Calculated properties

Hf₂NbO₆ (P3̄m1) / DFT-r2SCAN / formation energy from the elements -3.41 eV atom⁻¹
alpha-TiO (C2/m), +2% biaxial strain in the (001) plane / DFT-PBEsol / electronic DOS in a window of about ±0.2 eV centered on the Fermi energy 0.422 states/eV per atom / strain energy E_s 10.47 meV/atom / mean in-plane stress σ_∥ (positive = tensile) 7.726 GPa